Computed values

According to rev-vdW-DF2//r2SCAN+rVV10, the reaction O-[C3H9Si]* + HfCp(OMe)3 → O-Hf(C5H5)(OMe)2* + [C3H9Si]OMe (HfCp(OMe)3 = (cyclopentadienyl)trimethoxohafnium) at a full inhibitor layer of (dimethylamino)trimethylsilane (bound by SiMe3(NMe2) + H* → SiC3H9* + C2H7N; 2.5 per nm²) on non-crystalline HfO2 with 6.7 surface OH groups per square nanometer (A = 1.19 nm² per cell) (remark: not checked against measurements; one patch of a glass that a learned potential made) has a reaction energy (from the separated reactants to the adsorbed products) of 0.17 eV.
According to optB88-vdW//r2SCAN+rVV10, the reaction Hf(NMe2)4 → Hf(NMe2)3* + NMe2* (Hf(NMe2)4 = tetrakis(dimethylamido)hafnium) at a full inhibitor layer of (dimethylamino)trimethylsilane (bound by SiMe3(NMe2) → SiC3H9* + C2H6N*; 1.2 per nm²) on W(110)-(2×1)-O (0.5 ML, threefold hollow sites) (A = 1.70 nm² per cell) (remark: not checked against measurements) has a reaction energy (from the separated reactants to the adsorbed products) of -0.55 eV.
At the optB88-vdW//r2SCAN+rVV10 level, the reaction [C2H3O2]* + Hf(NMe2)4 → NMe2* + [C2H3O2]Hf(NMe2)3* (Hf(NMe2)4 = tetrakis(dimethylamido)hafnium) at a full inhibitor layer of acetic acid (bound by AcOH → C2H3O2* + H*; 3.2 per nm²) on bare C54-phase TiSi2(001) (A = 1.57 nm² per cell) (remark: not checked against measurements; the slab has a lower form) shows a reaction energy (from the separated reactants to the adsorbed products) of -0.64 eV.
According to optB88-vdW//r2SCAN+rVV10, the reaction Ru(EtCp)(NC4H4) → Ru(NC4H4)* + EtCp* (Ru(EtCp)(NC4H4) = (ethylcyclopentadienyl)(pyrrolyl)ruthenium) on clean c-TaN(100), distorted (A = 1.54 nm² per cell) (remark: not checked against measurements; a structure isn't fully relaxed; its electronic state is in doubt; the ideal slab's distortion is peculiar to this cell) has a reaction energy (from the separated reactants to the adsorbed products, with the surface annealed) of -2.64 eV.
At the r2SCAN+rVV10 level, the reaction [C5H8N]* + Ru(EtCp)2 → EtCp* + [C5H8N]Ru(EtCp)* (Ru(EtCp)2 = bis(ethylcyclopentadienyl)ruthenium) at a full inhibitor layer of pentanenitrile (bound by BuCN → C5H8N* + ½ H2; 2.8 per nm²), less one molecule per cell, on clean (100)-oriented TiN surface (A = 1.78 nm² per cell) (remark: not checked against measurements) shows a reaction energy (from the separated reactants to the adsorbed products) of 0.01 eV.
At the optB88-vdW//r2SCAN+rVV10 level, the reaction Hf(OtBu)4 → Hf(OtBu)3* + OtBu* (opening one of the surface's Si-N bonds; Hf(OtBu)4 = tetrakis(tert-butoxo)hafnium) on a-Si3N4 with 4.3 F/nm² and 4.3 NH/nm² (A = 1.16 nm² per cell) (remark: not checked against measurements; its edge-sharing tetrahedra may be unusually reactive; one patch of a glass that a learned potential made; the slab has a lower form) shows a reaction energy (from the separated reactants to the adsorbed products) of -1.38 eV.
According to HSE06-D3(BJ)//r2SCAN+rVV10, the reaction Si-H* + MoOCl4 → Si-MoOCl3* + HCl on Si(110), with one H on each top Si atom (1.25 nm² cell) (remark: not checked against measurements) has a reaction energy (from the separated reactants to the separated products) of 0.47 eV and a reaction energy (from the separated reactants to the separated products, with the surface annealed) of -0.01 eV.
At the r2SCAN+rVV10 level, the reaction Mo(C6H6)* + H2 → Mo(H2)* + C6H6 (with the co-reactant's H-H bond parted) on hydroxylated monoclinic ZrO2(-111), with 4.5 bridging OH per nm², carrying the product of Mo(C6H6)2 → Mo(C6H6)* + C6H6 (A = 1.33 nm² per cell) (remark: not checked against measurements; the precursor's own reaction is doubtful) shows a reaction energy (from the separated reactants to the separated products) of 2.23 eV and a reaction energy (from the separated reactants to the separated products, with the surface annealed) of 1.76 eV.